aluminium monoxycarbide (Al$_2$CO) [Pmc2$_1$], (010) surface / r2SCAN / ionization potential (same functional as the slab calculation) 4.16 eV / electron affinity (EA) from the exchange-correlation functional used for the slab 1.16 eV
LiBa$_2$TcO$_6$(111) slab [Fm-3m], against: water / r²SCAN+rVV10 / ionization potential (same functional as the slab calculation) 4.80 eV / electron affinity (EA) from the exchange-correlation functional used for the slab 3.39 eV
ilmenite magnesium metastannate(0001) slab, against: InP / r²SCAN+rVV10 / ionization potential (same functional as the slab calculation) 6.20 eV / electron affinity (EA) from the exchange-correlation functional used for the slab 2.66 eV
K$_6$CuAsO$_2$(100) slab [C2/m] / r²SCAN+rVV10 / ionization potential (same functional as the slab calculation) 1.77 eV / electron affinity (EA) from the exchange-correlation functional used for the slab 0.65 eV
alpha-gallia(0001) slab [R-3c], against: GaAs / r²SCAN+rVV10 / ionization potential (same functional as the slab calculation) 7.08 eV / electron affinity (EA) from the exchange-correlation functional used for the slab 3.49 eV; vs experiment: Ga2O3 (C2/m): electron affinity 4 eV
Th2COF2 [P2/m], (001) surface / r²SCAN+rVV10 / ionization potential (same functional as the slab calculation) 3.24 eV / electron affinity (EA) from the exchange-correlation functional used for the slab 1.49 eV
tetragonal bismuthyl iodide(001) slab, against: InP / r²SCAN+rVV10 / ionization potential (same functional as the slab calculation) 6.65 eV / electron affinity (EA) from the exchange-correlation functional used for the slab 4.75 eV
chalcopyrite copper indium ditelluride(110) slab, against: TiO2 / r²SCAN+rVV10 / ionization potential (same functional as the slab calculation) 4.77 eV / electron affinity (EA) from the exchange-correlation functional used for the slab 4.31 eV
calcite-type gallium orthoborate(10-14) slab, against: GaAs / r²SCAN+rVV10 / ionization potential (same functional as the slab calculation) 8.51 eV / electron affinity (EA) from the exchange-correlation functional used for the slab 3.41 eV
ZnGa2ZrN4 [R3m], (11-20) surface / r2SCAN / ionization potential (same functional as the slab calculation) 4.99 eV / electron affinity (EA) from the exchange-correlation functional used for the slab 2.80 eV
Na$_2$SrCaAs$_2$(001) slab [P4/nmm] / r²SCAN+rVV10 / ionization potential (same functional as the slab calculation) 2.29 eV / electron affinity (EA) from the exchange-correlation functional used for the slab 0.97 eV
aluminium arsenate (AlAsO$_4$) [R32], (01-12) surface / r²SCAN+rVV10 / ionization potential (same functional as the slab calculation) 9.56 eV / electron affinity (EA) from the exchange-correlation functional used for the slab 5.57 eV
TlGaO$_2$(0001) slab [R32] / r2SCAN / ionization potential (same functional as the slab calculation) 5.62 eV / electron affinity (EA) from the exchange-correlation functional used for the slab 2.65 eV
Ba$_2$ZnAs$_2$(100) slab [Ibam] / r²SCAN+rVV10 / ionization potential (same functional as the slab calculation) 2.84 eV / electron affinity (EA) from the exchange-correlation functional used for the slab 1.97 eV
ThZnPN(0001) slab [R-3m] / r²SCAN+rVV10 / ionization potential (same functional as the slab calculation) 4.96 eV / electron affinity (EA) from the exchange-correlation functional used for the slab 3.63 eV
SrTiTeO6 [P312], (0001) surface, against: Si / r²SCAN+rVV10 / ionization potential (same functional as the slab calculation) 5.04 eV / electron affinity (EA) from the exchange-correlation functional used for the slab 1.95 eV
half-Heusler ZrIrSb(110) slab / r²SCAN+rVV10 / ionization potential (same functional as the slab calculation) 4.44 eV / electron affinity (EA) from the exchange-correlation functional used for the slab 2.75 eV
sodium chlorostannate (Na$_2$SnCl$_6$) [R-3], (0001) surface, against: GaAs / r²SCAN+rVV10 / ionization potential (same functional as the slab calculation) 8.35 eV / electron affinity (EA) from the exchange-correlation functional used for the slab 4.72 eV
SnGeO2 [P21], (001) surface / r²SCAN+rVV10 / ionization potential (same functional as the slab calculation) 5.27 eV / electron affinity (EA) from the exchange-correlation functional used for the slab 3.30 eV
ThTeF$_2$(101) slab [P4/nmm] / r²SCAN+rVV10 / ionization potential (same functional as the slab calculation) 6.15 eV / electron affinity (EA) from the exchange-correlation functional used for the slab 4.12 eV
caustic soda (NaOH) [Cmc2$_1$], (010) surface / r²SCAN+rVV10 / ionization potential (same functional as the slab calculation) 4.18 eV / electron affinity (EA) from the exchange-correlation functional used for the slab -0.10 eV
Sc2S3 [R-3c], (0001) surface / r2SCAN / ionization potential (same functional as the slab calculation) 7.63 eV / electron affinity (EA) from the exchange-correlation functional used for the slab 5.72 eV